Al2InN4Sc [R-3m, No. 166], P = 5 GPa by r2SCAN meta-GGA (remark: doubtful: the k-mesh, or the interpolation on it, may be too coarse) → average lattice thermal conductivity at room temperature 14.16 W/(m·K), lattice thermal conductivity parallel to c (300 K) 9.151 W/(m·K), lattice thermal conductivity (κxx + κyy + κzz)/3 at room temperature with one isotope per element 14.17 W/(m·K)
AlGa5P3Sb3 [P3m1, No. 156], in the Ga5AlP3As3 lattice by DFT-LDA → N(E) within ~0.4 eV of EF 0.074 states/eV per atom
Sr2Zn4InGaGe2 [Amm2], on the lattice of Sr2Zn4AlGaGe2 by PET-OMAD-S (machine-learned potential) → lowest zone-center optical phonon frequency (negative if imaginary) 47.65 1/cm
SrCa2Te2Se [C2/m] by mBEEF → hole conductivity effective mass (directional harmonic mean) 0.445 mₑ